{"compound": "FeCo3B4", "space_group": "Pm", "method": "PBE", "shortest distance from B to its first shell of neighbours [Å]": 1.828, "longest distance from B to its first shell of neighbours [Å]": 1.833}
{"compound": "Zn4SbB3O10", "space_group": "#8", "method": "PBE", "shortest distance from B to its first shell of neighbours [Å]": 1.374, "longest distance from B to its first shell of neighbours [Å]": 1.398}
{"compound": "CoFe2MnB2", "space_group": "#8", "method": "PBE", "shortest distance from B to its first shell of neighbours [Å]": 2.086, "longest distance from B to its first shell of neighbours [Å]": 2.168}
{"compound": "Ga2B3N3As2", "space_group": "#8", "method": "PBE", "shortest distance from B to its first shell of neighbours [Å]": 1.511, "longest distance from B to its first shell of neighbours [Å]": 1.684}